DFT results

At the r2SCAN level, Ag7AsS6 (No. 198) shows an elastic constant C11 of 64.4 GPa, an elastic constant C12 of 40.7 GPa and an elastic constant C44 of 15.9 GPa.